First-principles data

intermetallic PtCo2CuAl4 (R-3m, rhombohedral) was studied in OFR2, where its calculated bandgap equals 0.00 eV. Within r2SCAN, Lu2OS2 (P21/c) (at 10 GPa) is found to have a mh* (harmonic average over directions) of 0.705 m0. Within r2SCAN+D3(BJ), zirconium sulfide (ZrS3) (Cmcm, orthorhombic) ([001] axis strained uniaxially by +1.5%) is found to have a conduction-band effective mass of 0.83 m0. AlInNSb (P3m1, trigonal) was studied in r2SCAN, where its calculated bandgap equals 0.00 eV.